First-principles data

PBEsol predicts that ZnHgSe2 (P-4m2) has an elastic constant C44 of 27.63 GPa, a Poisson's ratio (Hill average) of 0.348, a longitudinal speed of sound in a polycrystal of 3.482 km/s, a transverse speed of sound in a polycrystal of 1.681 km/s and an elastic Debye temperature of 190.9 K. MACE-MPA-0 (machine-learned potential) gives Ba2PtNiSb2 (P-6m2) a shear modulus (Hill average) of 21.42 GPa, a Young's modulus (Hill average) of 56.24 GPa, an elastic constant C11 of 100.1 GPa, an elastic constant C12 of 64.64 GPa, an elastic constant C13 of 23.64 GPa and an elastic constant C33 of 60.78 GPa. PBEsol gives Co2PdMn4 (I4mm) (remark: not the ground state; doubtful) a formation energy of 0.04 eV/atom. HSE06 gives In4Ga2AlAs7 (C2) (+0.8% biaxial strain in the (001) plane) a volume of 26.1 Å³/atom. LDA predicts that beta-NaN3 has a calculated band gap of 3.84 eV. EAM (force field) predicts that Mg3WPd12 (P4/mmm) (remark: without LO-TO splitting) has a highest zone-center phonon frequency of 340 cm-1. r2SCAN predicts that Mg6S2Se3Te (Pm) has a hole mass (harmonic mean over directions) of 0.655 m_e. MGGAC gives PbGeIn2F10 (C2) a mean electron effective mass of 0.62 m_e. MACE-MPA-0 (machine-learned potential) predicts that orthorhombic SrRuO3 (+1.12% shear strain between [010] and [100]) has an energy relative to the unstrained cell of 0.299 meV/atom and a shear stress of 0.676 GPa. LAK predicts that CsInS2 (R-3m) (on the lattice of CsScS2) has a hole mass (harmonic mean over directions) of 0.765 m_e. MACE-MPA-0 (machine-learned potential) predicts that MnCu2Ga (P4/mmm) (remark: not the ground state) has a shear modulus (Hill average) of 44.11 GPa, a Young's modulus (Hill average) of 117.3 GPa, an energy relative to the Fm-3m structure of -16.22 meV/atom, a Poisson's ratio (Hill average) of 0.330, a longitudinal speed of sound in a polycrystal of 4.663 km/s and a transverse speed of sound in a polycrystal of 2.350 km/s. r2SCAN predicts that Nb2Mo2AgCu3 (P4mm) has a volume of 15.2 Å³/atom. r2SCAN+rVV10 gives Mn2CN2O2 (C2/m) (remark: doubtful: it includes the strain energy of another functional's geometry) a formation energy of -0.98 eV/atom. PET-OMat-S (machine-learned potential) predicts that Cd4Sn4Se7Te (Pmm2) (remark: without LO-TO splitting) has a highest zone-center phonon frequency of 170 cm-1. r2SCAN predicts that NaSnF2Br (P21/m) has a formation energy of -2.23 eV/atom. N12 gives TaSn3S2Se6 (P3m1) a density of states within about 0.4 eV of the Fermi level of 0.227 states/eV per atom. r2SCAN predicts that C3H9Br2ISe (C2/c) has a volume of 15.8 Å³/atom. HISS gives Ge2H8NO2P (P2_1/c) a calculated band gap of 4.94 eV. r2SCAN gives Au2PSe (R-3m) a volume of 18.7 Å³/atom. r2SCAN predicts that HfCuGa2 (Cmcm) (at 8 GPa) has a longest distance from Ga to its first shell of neighbours of 3.180 Å and a change in volume of -5.339 %. PET-OMat-S (machine-learned potential) predicts that Zr8In4Cd3Ga (I4/mmm) has a bulk modulus of 89 GPa. WC gives CsLaIn2Cl6 (R3) (remark: doubtful: it includes the strain energy of another functional's geometry) a formation energy of -1.68 eV/atom. MS0 gives Zr2PdMn3Al2 (P3m1) (no spin) (remark: doubtful: it includes the strain energy of another functional's geometry) an energy relative to the ferromagnetic start of 522.0 meV per Mn atom. HSE06 gives TaAg2Al5 (I4/mmm) a volume of 16.5 Å³/atom. PET-OMat-S (machine-learned potential) gives Pb3SnSe2Te2 (P4/mmm) (-0.75% uniaxial strain along [110]) a volume of 32.0 Å³/atom. DD-RSH-CAM gives ScAl6GaN8 (P3m1) (+1.2% uniaxial strain along [0001]) a calculated smallest direct gap of 5.146 eV and a median energy of the optical transitions of 10.61 eV. PET-OMAD-S (machine-learned potential) gives Zn2Sn2HgTe5 (P1) (remark: without LO-TO splitting) a highest zone-center phonon frequency of 189 cm-1. mBJ gives RhBiSe (P2_13) (+3% biaxial strain in the (111) plane) a calculated band gap of 0.24 eV. vdW-DF3-opt1 gives YGe (F-43m) a calculated band gap of 0.00 eV. In the lab, YGe (Cmcm) shows a band gap of 0 eV (metallic, no gap). rev-vdW-DF2 predicts that CaS2C2O6F6 (R-3) (-1.2% biaxial strain in the (0001) plane) (remark: doubtful: the pseudopotential, basis or grid may have caused an error) has a volume of 14.5 Å³/atom. SCAN predicts that TaNbN2 (Imm2) (-3% biaxial strain in the (001) plane, other dimensions held) has a mean electron effective mass of 0.40 m_e. PET-OMat-S (machine-learned potential) predicts that Au2InSb (P2_1/m) (P21/m order with 60% unlike pairs) has a volume of 22.7 Å³/atom.